Simulation summary

According to HISS, V_O defect in the interface region of a-SiO2 on a-InGaZnO4, interface model 2 (0.5 Å deep in a-InGaZnO4 from interface 1, bonded to 1 In, 1 Si and 1 Zn, for EF at the valence band edge of a-InGaZnO4 and O2 molecules as the reservoir) (remark: one site in one model; includes a wider rearrangement of the stack; not converged with the cell's size; a lower structure may be missing; not checked against measurements) has a formation energy of the +2 charge state of -1.78 eV.